## V2Fe in P-3m1, at 2.5 GPa
MACE-MPA-0 (machine-learned potential) results
remark: without LO-TO splitting
highest zone-center phonon frequency: 285 cm⁻¹

## La2CoGe in R3m, on the lattice of La2CoSi
r²SCAN results
remark: without LO-TO splitting
highest zone-center phonon frequency: 256 cm⁻¹

## TiNi2As2 in P-3m1
HSE results
remark: without LO-TO splitting
highest zone-center phonon frequency: 294 cm⁻¹

## Hf2TiTe6 in P-3m1
rVV10 results
remark: without LO-TO splitting
highest zone-center phonon frequency: 233 cm⁻¹

## MoNb2Si2 in P4/mbm
PET-MAD-S 1.6 (machine-learned potential) results
remark: without LO-TO splitting
highest zone-center phonon frequency: 415 cm⁻¹

## YScV2O8 in I-4, +1.5% biaxial strain in the (001) plane, other dimensions held
GGA-PBEsol results
remark: without LO-TO splitting
highest zone-center phonon frequency: 808 cm⁻¹

## Ru4PtAl5 in P4/mmm
GGA-PBEsol results
remark: without LO-TO splitting
highest zone-center phonon frequency: 359 cm⁻¹

## Pd8TeS in P-4, -2.4% biaxial strain in the (001) plane, other dimensions held
CHGNet 0.3.0 (machine-learned potential) results
remark: without LO-TO splitting
highest zone-center phonon frequency: 265 cm⁻¹

## Mg3Te2S in Cc, +1.5% biaxial strain in the (001) plane, other dimensions held
r²SCAN results
remark: without LO-TO splitting
highest zone-center phonon frequency: 301 cm⁻¹

## KGaPo2 in I4/mcm
r²SCAN results
remark: without LO-TO splitting
highest zone-center phonon frequency: 200 cm⁻¹

## AgHg2AlTe4 in I-42m, at 6 GPa
PET-OMat-S (machine-learned potential) results
remark: without LO-TO splitting
highest zone-center phonon frequency: 336 cm⁻¹

## Au2ZnGeS4 in I-42m
PET-MAD-S 1.6 (machine-learned potential) results
remark: without LO-TO splitting
highest zone-center phonon frequency: 334 cm⁻¹

## ZnPbAs2 in I-42d
PET-OMat-S (machine-learned potential) results
remark: without LO-TO splitting
highest zone-center phonon frequency: 223 cm⁻¹

## Sr2Bi2O2S3 in C2/m
MACE-MPA-0+D3(BJ) (machine-learned potential) results
remark: without LO-TO splitting
highest zone-center phonon frequency: 573 cm⁻¹

## BaPdTe in P-6m2
rev-vdW-DF2 results
remark: without LO-TO splitting
highest zone-center phonon frequency: 143 cm⁻¹

## LaY2LuO6 in P3m1
MACE-MPA-0 (machine-learned potential) results
remark: without LO-TO splitting
highest zone-center phonon frequency: 555 cm⁻¹

## Cd2HgMgS4 in Pmm2
PET-OMat-S (machine-learned potential) results
remark: without LO-TO splitting
highest zone-center phonon frequency: 327 cm⁻¹

## Nb2Ni in I4/mcm, +2.4% biaxial strain in the (100) plane
GGA-PBEsol results
remark: without LO-TO splitting
highest zone-center phonon frequency: 281 cm⁻¹

## MgY3C in Pm-3m
HISS+SOC results
remark: without LO-TO splitting
highest zone-center phonon frequency: 282 cm⁻¹

## KNa4Br5 in R-3m
r²SCAN results
remark: without LO-TO splitting
highest zone-center phonon frequency: 198 cm⁻¹

## In4AsPSb2 in I-4
SOGGA results
remark: without LO-TO splitting
highest zone-center phonon frequency: 303 cm⁻¹

## PdIrGe2 in Pmc21
GGA-PBEsol results
remark: without LO-TO splitting
highest zone-center phonon frequency: 263 cm⁻¹

## In2GaAlSb3As in P1, +1% biaxial strain in the (001) plane
PET-MAD-S 1.6 (machine-learned potential) results
remark: without LO-TO splitting
highest zone-center phonon frequency: 320 cm⁻¹

## SrMg2In2 in I4/mmm
HSE results
remark: without LO-TO splitting
highest zone-center phonon frequency: 287 cm⁻¹